{"compound": "VMo4", "space_group": "R-3m", "system": "(0001) surface, 4.5 Å film", "method": "r2SCAN+SOC", "average DOS within approximately ±0.2 eV of the Fermi level [states/eV per atom]": 1.234}
{"compound": "PdPtFe3Mn", "space_group": "Pmm2, orthorhombic", "system": "(110)-oriented surface, 8.5 Å thick", "method": "DFT-HSE06", "net spin moment [μ_B/atom]": 2.42}
{"compound": "pyrite-type GeN2", "space_group": "Pa-3, cubic", "system": "substitutional iridium on the germanium site (IrGe), substituted fraction x = 1/8", "method": "DFT-HSE06", "computed maximum gap around the Fermi energy [eV]": 2.821, "computed energy of the lowest unoccupied state relative to the highest occupied state [eV]": 0.000}
{"compound": "C3N2H4I", "space_group": "C2/m, monoclinic", "system": "two-dimensional (2D) nanosheet, N = 2 layers", "method": "DFT (LDA)", "ionisation energy [eV]": 5.78}
{"compound": "Hf2VS4Te2", "space_group": "C2/m", "system": "sheet, 2 layers", "method": "HISS", "remark": "doubtful: this k-mesh is coarse for a metal", "work function Φ [eV]": 6.17}
{"compound": "Sn6Mg5Ca", "system": "slab model of the (010) surface, ~14 Å slab cut parallel to {110} of the tetragonal parent structure, with Ag occupying the outermost Mg sites", "method": "WC", "remark": "doubtful", "work function Φ [eV]": 4.34}
{"compound": "CrTa5", "space_group": "C2/m, monoclinic", "system": "(100)-oriented surface, 9.7 Å thick", "method": "DFT (LDA)", "remark": "doubtful: it includes the strain energy of another functional's geometry", "surface formation energy [J/m²]": 2.75}
{"compound": "Ti3B2", "space_group": "P4/mbm", "system": "Zr substituting for Ti (12-fold site), 1 in 18", "method": "MACE-MPA-0 (machine-learned potential)", "substitution energy [eV]": 1.13}